Simulation summary

Crystal; System; Method; Remark; Grafting energy per molecule from the vapour onto the ungrafted surface (favourable when negative) [eV]
Cu(111) (clean surface); ordered monolayer of the phosphonic acid C6H6F9O3P (R-PO(OH)2 → RPO3H* + ½ H2, R = 1H,1H,2H,2H-perfluorohexyl), coverage 3.04 molecules nm⁻², 1 per surface cell; optB88-vdW on rev-vdW-DF2 geometries; not checked against measurements; -2.02
bare monoclinic HfO2(001); ordered monolayer of the phosphonic acid C8H19O3P (R-PO(OH)2 → RPO3H* + H*, R = octyl, H* on a surface anion), 2.53 molecules per nm², 2 per cell; BEEF-vdW on rev-vdW-DF2 geometries; "not checked against measurements; protons moved, so the layer isn't quite the equation's product; includes a rearrangement of the surface"; -3.29